FeCuSe₂ (I4̄2d, no. 122); r²SCAN; heat of formation -0.36 eV/atom
MoLa₆O₁₂ (R3̄, no. 148); HSE; calculated E_gap 3.72 eV
AuAgF₄ (I4/mcm, no. 140); r²SCAN; net magnetic moment μ 0.00 Bohr magnetons per atom
B2 CdLu; GGA-PBEsol; line resistivity at 8 nm linewidth and 300 K (square cross-section) 29.3 μΩ·cm
AlLu (Cmcm, no. 63); r2SCAN+rVV10; average volume per atom 22.1 Å^3/atom
Zn₄Y₃BaSe₂ (R3̄m, no. 166); r²SCAN; spin polarization of the current (negative for minority spin) 0.0 %; ωp,min over all directions 1.62 eV; maximum directional plasma frequency ωp,max 3.15 eV; ρλ figure of merit 29.9 10⁻¹⁶ Ω m²; ρλ along the best axis 23.1 10⁻¹⁶ Ω m²; ρλ along the worst axis 73.1 10⁻¹⁶ Ω m²
GaTeCl (Pnnm, no. 58); optB86b-vdW; heat of formation -0.78 eV/atom
GaGeSe (R3̄m, no. 166); r2SCAN+rVV10; average volume per atom 24.0 Å^3/atom
Ni₂ScCaAs₂ (P6₃/mmc, no. 194); r²SCAN; density 5.70 g/cc; formation energy ΔEcp relative to the most competing phases 22 meV per atom; energy of cohesion 4.50 eV/atom; DOS at EF 0.39 per eV per atom
ordered Sc₀.₅Ga₀.₅N (Pmc2₁, no. 26); r2SCAN+rVV10; frequency of the softest optical mode at the Brillouin-zone center 114 cm^-1; top of the phonon spectrum at Γ with the LO–TO correction applied 757 cm^-1; average frequency ω_avg of the polar lattice vibrations 462 cm^-1
BiI3 (Imm2); r2SCAN+rVV10; density 5.69 g/cc; energy of cohesion 2.18 eV/atom [experiment: BiI3 (R-3): cohesive energy 1.62 eV per atom (heats of formation); BiI3 (trigonal, D0_5 type, R-3): density 5.778 g/cm³]
TiTl₂S₂ (P3̄m1, no. 164); r2SCAN+rVV10; fraction of incident solar radiation absorbed by a flat surface 44 %; −Re(ε)/Im(ε) at a wavelength of 633 nm 0.19; optical reflectivity at a wavelength of 633 nm 48 %
WSr₂O₅ (C2/m, no. 12), non-spin-polarized; r²SCAN; heat of formation -2.97 eV/atom
In₉Rh₂ (P2₁/c, no. 14); r2SCAN, for the best-conducting or the mean polarisation (remark: above a zero of ε1 at 0.69 eV that is too damped to count); energy of the first plasmon for the polarisation of highest conductivity or averaged over polarisations 12.12 eV
Hg2CdTe2I2 (I212121); r2SCAN+rVV10; density 6.79 g/cc; formation energy ΔEcp relative to the most competing phases 4 meV per atom; energy of cohesion 1.93 eV/atom
TaO₄Cl (Cc, no. 9); r2SCAN+rVV10; wavenumber of the softest optical phonon 32 cm^-1; top of the phonon spectrum at Γ with the LO–TO correction applied 951 cm^-1; combined spectral width of the hyperbolic regions 644 cm^-1; ω_min of the polar optical modes 46 cm^-1
GaCdNi₃S₂ (R3̄m, no. 166); r²SCAN; net magnetic moment μ 0.00 Bohr magnetons per atom
FeYSi (P4/nmm, no. 129); r²SCAN; degree of spin polarization of the current 26 %; ωp,min over all directions 1.86 eV; maximum directional plasma frequency ωp,max 2.41 eV; ρλ figure of merit 24.4 10⁻¹⁶ Ω m²; ρλ along the best axis 21.4 10⁻¹⁶ Ω m²; ρλ along the worst axis 33.6 10⁻¹⁶ Ω m²
CuNbS2 (P63/mmc); r²SCAN; average volume per atom 15.5 Å^3/atom
CrKSe₂ (R3̄m, no. 166); HSE; calculated min. direct gap 2.17 eV
orthorhombic TlBr; rev-vdW-DF2; calculated E_gap 2.01 eV [experiment: TlBr (CsCl type, Pm-3m): band gap 2.68 eV (indirect)]
Ag2PdI6 (C2/m); HSE06 with spin-orbit coupling; calculated E_gap 1.05 eV
TiOF₂ (Pm, no. 6); r²SCAN; low-frequency dielectric constant 30.4
RuCaB₄ (Cmmm, no. 65); r²SCAN; heat of formation -0.44 eV/atom